First-principles data

r2SCAN with independent particles and HSE06's gap predicts that CaSi2O5 (space group Pbam) has a Abbe number of 83.5, a spread of the onset of absorption between polarisations of 0.24 eV, an electronic permittivity by independent particles of 3.07, a limiting solar efficiency of a film 500 nm thick of 0.0 % and an absorption coefficient at 589 nm of 0.00 per μm. r2SCAN+rVV10 predicts that Ga3Se4 (space group P-43m) has a net moment of 0.00 μB per atom. Meep, on r2SCAN predicts that TiWTc (space group Cmcm) has a wire-grid extinction ratio at 248 nm of 33.8 dB and a wire-grid transmittance at 248 nm of 56 %. r2SCAN predicts that CaGaP (space group Pnma) has a free path beyond which half of the heat is carried at 300 K by the Boltzmann equation in r2SCAN of 18.1 nm and a share of the heat-carrying phonons' scattering that is by four-phonon collisions at 300 K by the Boltzmann equation in r2SCAN of 7.0 %. r2SCAN+U with independent particles and HSE06's gap, where absorption reaches 1 per μm predicts that quadruple perovskite NdCu3Fe4O12 (gap: HSE06, wavelength: 589, thickness: 50) has a photon energy at which absorption reaches 1 per μm of 2.08 eV. r2SCAN predicts that the Ni3PtSi4(210) surface (space group P21/m) (ISPIN = 1) has a surface energy of 1.74 J/m². PBEsol predicts that orthorhombic MgSiN2 (space group Pna21) has an electronic permittivity of 4.42, a lowest optical vibration at Γ of 212 cm⁻¹, a highest vibration at Γ, with the longitudinal shift of 1011 cm⁻¹ and a polar coupling factor 1/ε∞ − 1/ε0 of 0.1129. r2SCAN predicts that Ca2YRuO6 (space group Pc) has an energy of formation of -2.73 eV per atom. r2SCAN+U predicts that CuCo2SiO5 (space group C2/m) has a bulk modulus of 118 GPa. r2SCAN, of the electrons alone, at long wavelengths gives AgCuZnSiTe4 (space group I-4) a birefringence of 0.090 and a refractive index of 3.274. r2SCAN gives Sr2MnZn2As2O2 (space group I4/mmm) (remark: the magnetic order is undecided) a net moment of 0.54 μB per atom. MPB, on r2SCAN with the gap of HSE06 gives scheelite-type BaMoO4 a shortest wavelength at which a waveguide's dispersion is anomalous of 652 nm. HSE06 gives CsTbTe4 (space group P4/nbm) (remark: 4f levels left out) a theoretical least direct gap of 1.47 eV. r2SCAN with independent particles and HSE06's gap, at long wavelengths predicts that rutile SnO2 (space group P42/mnm) has a long-wave birefringence by independent particles of 0.079 and a long-wave refractive index by independent particles of 1.94. As measured, it has a size of the birefringence of 0.096 (cassiterite (tetragonal)) and a refractive index of 1.9968 (rutile, tetragonal). r2SCAN predicts that Rb2CuTaSe4 (space group Fddd) has an energy of formation of -1.14 eV per atom. r2SCAN+rVV10 predicts that MgCd2Se3 (space group Cmc21) has a volume of 27.6 Å³ per atom. r2SCAN gives HgZnSi2P4 (space group I-4) a shear modulus of 52 GPa and a Young's modulus of 130 GPa. r2SCAN+rVV10 gives Al2SeS2 (space group I41md) an energy of formation of -1.15 eV per atom. r2SCAN predicts that Ag5Au3S4 (space group P1) has a net moment of 0.00 μB per atom. optB86b-vdW gives ZrBr (space group R-3m) a theoretical band gap of 0.00 eV. r2SCAN, harmonic gives Sc4SiSe3 (space group I4/mmm) (element: Si) a lowest optical phonon at Γ (negative if imaginary) by r2SCAN of 101 cm⁻¹, a highest phonon at Γ without the LO shift by r2SCAN of 368 cm⁻¹, a lowest phonon among the waves that double the cell (negative if imaginary) by r2SCAN of 72 cm⁻¹, a most imaginary phonon (negative, or 0 if there is none) by r2SCAN of 0 cm⁻¹, a top of the phonon spectrum by r2SCAN of 371 cm⁻¹ and a mean phonon frequency by r2SCAN of 188 cm⁻¹. HSE06 predicts that Cu4ZrTe4 (space group I-42m) has a theoretical least direct gap of 2.23 eV. HSE06 predicts that defect chalcopyrite MnGa2S4 has a free path beyond which half of the heat is carried at 300 K by the Boltzmann equation in HSE06 of 126.0 nm, a share of the heat-carrying phonons' scattering that is by four-phonon collisions at 300 K by the Boltzmann equation in HSE06 of 9.9 % and a share of the lattice thermal conductivity in HSE06 at 300 K that is left in grains of 50 nm of 32.9 %. r2SCAN, averaged at 300 K, over all directions predicts that thortveitite-type Sc2Ge2O7 has a mean hole mass of 6.55 mₑ. DD-r2SCANH with spin-orbit coupling predicts that ZnIn2SnP4 (space group I-42m) has an excess of the least direct gap over the band gap by DD-r2SCANH of 0.00 eV. r2SCAN predicts that KPt2 (space group Fd-3m) has a bulk modulus of 117 GPa. r2SCAN with the gap of HSE06, with independent particles gives C6Te2F12 (space group P21/c) a film's extinction coefficient k at 193 nm of 0.21 and a film's refractive index n at 193 nm of 2.41. r2SCAN+rVV10 gives LiGe2Te3 (space group C2/m) a shear modulus of 14 GPa and a Young's modulus of 35 GPa. r2SCAN, of the electrons alone, at long wavelengths gives CsI2F (space group P4/mmm) a birefringence of 0.795 and a refractive index of 1.941. r2SCAN predicts that LiZn2F5 (space group C2/c) has an energy of formation of -2.71 eV per atom. r2SCAN predicts that the CsScTe2(10-14) surface (space group R-3m) has a surface energy of 0.21 J/m². r2SCAN+rVV10 with independent particles and HSE06's gap, where absorption reaches 1 per μm predicts that BiCuP2Te6 (space group R-3) (gap: HSE06, wavelength: 589, thickness: 500) (remark: by direct transitions alone, 0.28 eV above the indirect gap) has a photon energy at which absorption reaches 1 per μm of 1.44 eV.